1. Hf$_{2}$ZrCN$_{2}$ [I4/mmm, tetragonal], (001)-plane biaxial strain: -0.8%: PET-MAD-S 1.6 (machine-learned potential) strain energy E$_{s}$ 2.704 meV atom⁻¹, average in-plane stress (σ$_{xx}$ + σ$_{yy}$)/2 (tensile > 0) -4.570 GPa
2. Ca$_{2}$HfZrO$_{6}$ [P4/mmm, tetragonal]: DFT-PBE conduction-band effective mass 0.53 m_0
3. WSnS2Te2 [Imm2]: SevenNet-l3i5 (machine-learned potential) (remark: doubtful: it relaxed to a cell whose proportions differ from the given one's by over 8%) VRH shear modulus G 5.46 GPa, Young's modulus E in the Hill approximation 14.22 GPa, Poisson's ratio (Hill) 0.301, speed of sound (longitudinal, polycrystalline) 1.809 km/s, v$_{t}$ (polycrystal) 0.964 km/s, θ$_{D}$^el 104.0 K
4. Ta$_{2}$WMoS$_{8}$ [Cm, monoclinic], (001)-plane biaxial strain: +2.4%: r²SCAN+D3(BJ) electronic density of states near the Fermi level (within about 0.4 eV) 0.369 states/eV per atom, strain energy E$_{s}$ 8.339 meV atom⁻¹, average in-plane stress (σ$_{xx}$ + σ$_{yy}$)/2 (tensile > 0) 2.809 GPa
5. TiMoC [P3m1, trigonal]: DFT-r2SCAN electronic density of states near the Fermi level (within about 0.2 eV) 0.458 states/eV per atom, average band velocity magnitude at E$_{F}$ 2.047 10⁵ m/s
6. VTaC$_{2}$ [R$\bar{3}$m, rhombohedral], uniaxial strain ∥ [0001]: +2.25%, transverse dimensions constant: TPSS electronic density of states near the Fermi level (within about 0.2 eV) 0.419 states/eV per atom, average band velocity magnitude at E$_{F}$ 4.836 10⁵ m/s, strain energy E$_{s}$ 8.152 meV atom⁻¹, uniaxial stress σ (positive in tension) 12.10 GPa
7. TiReS$_{2}$Te$_{2}$ [P$\bar{6}$m2, hexagonal]: PBE+D3(BJ) electronic density of states near the Fermi level (within about 0.2 eV) 0.703 states/eV per atom, spin polarisation near the Fermi level 25.71 %, highest spin magnetic moment among all atomic sites 0.394 μB
8. ZrGeO4 [I-4m2]: PBEsol+U softest optical mode frequency at q = 0 (negative if unstable) 149.5 cm^-1
9. Ta$_{2}$NbCN$_{2}$ [P3m1, trigonal]: SevenNet-l3i5 (machine-learned potential) C$_{44}$ 135.1 GPa, Poisson's ratio (Hill) 0.289, speed of sound (longitudinal, polycrystalline) 6.633 km/s, v$_{t}$ (polycrystal) 3.610 km/s, θ$_{D}$^el 535.9 K
10. PbAlS$_{2}$F [P4/mmm, tetragonal]: DFT (LDA) softest optical mode frequency at q = 0 (negative if unstable) -25.03 cm^-1
11. alpha-CsSnI$_{3}$ [Pm$\bar{3}$m, cubic]: PBE+D3 enthalpy of formation -1.3 eV atom⁻¹
12. TiSiO$_{4}$ [F$\bar{4}$3m, cubic]: DFT-r2SCAN highest Gamma-point phonon wavenumber of the calculated cell 1161 cm^-1
13. CaLaAlO4 [I4mm]: MACE-MPA-0 (machine-learned potential) C$_{44}$ 100.4 GPa, Poisson's ratio (Hill) 0.266, speed of sound (longitudinal, polycrystalline) 7.281 km/s, v$_{t}$ (polycrystal) 4.108 km/s, θ$_{D}$^el 589.5 K
14. YScO$_{3}$ [I4/mcm, tetragonal]: DFT-PBEsol structural energy difference relative to the R$\bar{3}$c form 99.61 meV atom⁻¹
15. W$_{3}$TaS$_{2}$Se$_{6}$ [Pm, monoclinic]: DFT-r2SCAN calculated band gap 0.0 eV
16. ScNbS$_{3}$ [R$\bar{3}$, rhombohedral]: DFT-PBE volumetric mass density 3.920 g/cm3, mean NN distance 2.521 Å, unit cell dimension a 6.027 Å, c lattice constant 18.91 Å, mean distance d$_{avg}$ of the 4 nearest atoms from the S site 2.541 Å